Simulation summary

Within MACE-MPA-0 (machine-learned potential), GeSi4C7 (#174) (remark: doubtful: it includes the strain energy of another functional's geometry) is found to have an enthalpy of formation of 0.53 eV atom⁻¹.
Within MACE-MPA-0 (machine-learned potential), ordered Na0.5Li0.5CrF4 (#71) ((100) biaxial strain, ε = +2.4%) is found to have an average volume per atom of 13.3 Å^3/atom.